{"formula": "SnSbTe", "sg": "#164", "xc": "r2SCAN+rVV10", "shear modulus of elasticity [GPa]": 20, "modulus of elasticity in tension [GPa]": 48}
{"formula": "B3O3N", "sg": "#194", "xc": "DFT (r2SCAN)", "shear modulus of elasticity [GPa]": 63, "modulus of elasticity in tension [GPa]": 156}
{"formula": "CaV2O6", "sg": "Cmce", "xc": "r2SCAN+rVV10", "shear modulus of elasticity [GPa]": 28, "modulus of elasticity in tension [GPa]": 66}
{"formula": "Y2FeRu intermetallic", "sg": "#139", "xc": "DFT (r2SCAN)", "shear modulus of elasticity [GPa]": 44, "modulus of elasticity in tension [GPa]": 113}
{"formula": "CuFe2O4", "sg": "P-1", "xc": "r2SCAN+U", "shear modulus of elasticity [GPa]": 49, "modulus of elasticity in tension [GPa]": 133, "measured": "CuFe2O4 (phase not stated): Young's modulus 150 GPa (298 K, approximate)"}
{"formula": "Cu8Os4Ta3NbO24", "sg": "R-3", "xc": "r2SCAN+U", "shear modulus of elasticity [GPa]": 81, "modulus of elasticity in tension [GPa]": 218}
{"formula": "tungsten rhenium carbide WRe3C4", "sg": "#187", "xc": "DFT (r2SCAN)", "shear modulus of elasticity [GPa]": 299, "modulus of elasticity in tension [GPa]": 725}
{"formula": "cadmium nickel rhodium oxide CdNiRhO4", "sg": "#74", "xc": "r2SCAN+U", "shear modulus of elasticity [GPa]": 40, "modulus of elasticity in tension [GPa]": 111}
{"formula": "ScHg2Sn intermetallic", "sg": "#63", "xc": "r2SCAN+rVV10", "shear modulus of elasticity [GPa]": 19, "modulus of elasticity in tension [GPa]": 52}
{"formula": "Ti3Ni8Zn5 intermetallic", "sg": "#221", "xc": "DFT-PBEsol", "shear modulus of elasticity [GPa]": 49, "modulus of elasticity in tension [GPa]": 135}
{"formula": "cobalt sulfide CoS2", "sg": "#194", "xc": "DFT (r2SCAN)", "shear modulus of elasticity [GPa]": 50, "modulus of elasticity in tension [GPa]": 130}
{"formula": "cesium nickel oxide CsNiO2", "sg": "#64", "xc": "DFT (r2SCAN)", "shear modulus of elasticity [GPa]": 14, "modulus of elasticity in tension [GPa]": 37}
{"formula": "LiCuMnSnO4", "sg": "I-4", "xc": "r2SCAN+U", "shear modulus of elasticity [GPa]": 19, "modulus of elasticity in tension [GPa]": 54}
{"formula": "titanium zinc nitride Ti4ZnN2", "sg": "#63", "xc": "DFT (r2SCAN)", "shear modulus of elasticity [GPa]": 124, "modulus of elasticity in tension [GPa]": 307}
{"formula": "strontium copper oxide Sr2CuO3", "sg": "#71", "xc": "r2SCAN+U", "shear modulus of elasticity [GPa]": 61, "modulus of elasticity in tension [GPa]": 154}
{"formula": "LiMn4Pt3 intermetallic", "sg": "#47", "xc": "DFT (r2SCAN)", "shear modulus of elasticity [GPa]": 70, "modulus of elasticity in tension [GPa]": 179}
{"formula": "Rb2Ni(SO4)2·6H2O Tutton salt", "xc": "DFT (r2SCAN)", "shear modulus of elasticity [GPa]": 11, "modulus of elasticity in tension [GPa]": 28}
{"formula": "copper vanadium selenide CuV3Se6", "sg": "#2", "xc": "DFT (r2SCAN)", "shear modulus of elasticity [GPa]": 27, "modulus of elasticity in tension [GPa]": 69}
{"formula": "SrFe2S4", "sg": "I422", "xc": "DFT (r2SCAN)", "shear modulus of elasticity [GPa]": 23, "modulus of elasticity in tension [GPa]": 57}
{"formula": "Ba3VO4(PO4)", "sg": "#160", "xc": "r2SCAN+U", "shear modulus of elasticity [GPa]": 36, "modulus of elasticity in tension [GPa]": 93}
{"formula": "iron tin antimonide Fe6SnSb", "sg": "#187", "xc": "DFT (r2SCAN)", "shear modulus of elasticity [GPa]": 51, "modulus of elasticity in tension [GPa]": 134}
{"formula": "Fe2O3", "sg": "I41/amd", "xc": "r2SCAN+U", "shear modulus of elasticity [GPa]": 67, "modulus of elasticity in tension [GPa]": 174, "measured": "Fe2O3 (R-3c): shear modulus 91 GPa; Fe2O3 (hematite, R-3c): Young's modulus 200 GPa (approximate)"}
{"formula": "sodium strontium technetium oxide NaSr2TcO6", "sg": "#14", "xc": "DFT (r2SCAN)", "shear modulus of elasticity [GPa]": 45, "modulus of elasticity in tension [GPa]": 116}
{"formula": "samarium manganese germanide SmMn2Ge2", "sg": "#139", "xc": "DFT (r2SCAN)", "shear modulus of elasticity [GPa]": 55, "modulus of elasticity in tension [GPa]": 136}
{"formula": "CoRu2 intermetallic", "sg": "#166", "xc": "DFT (r2SCAN)", "shear modulus of elasticity [GPa]": 125, "modulus of elasticity in tension [GPa]": 326}
{"formula": "copper zinc phosphide CuZnP", "sg": "#216", "case": "spin polarization neglected", "xc": "r2SCAN+rVV10", "shear modulus of elasticity [GPa]": 42.6, "modulus of elasticity in tension [GPa]": 113}
{"formula": "U4Co3Ni intermetallic", "sg": "#115", "xc": "DFT (r2SCAN)", "shear modulus of elasticity [GPa]": 118, "modulus of elasticity in tension [GPa]": 291}
{"formula": "manganese iron oxide MnFe2O4", "sg": "#156", "xc": "r2SCAN+U+rVV10", "shear modulus of elasticity [GPa]": 42, "modulus of elasticity in tension [GPa]": 114}
{"formula": "Ta4FeSi", "sg": "P4/mcc", "xc": "DFT (r2SCAN)", "shear modulus of elasticity [GPa]": 124, "modulus of elasticity in tension [GPa]": 313}
{"formula": "TaMn3Pd12 intermetallic", "sg": "#123", "xc": "DFT (r2SCAN)", "shear modulus of elasticity [GPa]": 71, "modulus of elasticity in tension [GPa]": 187}
{"formula": "CsRb2AuPb3Sn", "sg": "Pmn21", "xc": "r2SCAN+rVV10", "shear modulus of elasticity [GPa]": 8, "modulus of elasticity in tension [GPa]": 21}
{"formula": "K3HSe2O8", "sg": "#12", "xc": "DFT (r2SCAN)", "shear modulus of elasticity [GPa]": 14, "modulus of elasticity in tension [GPa]": 35}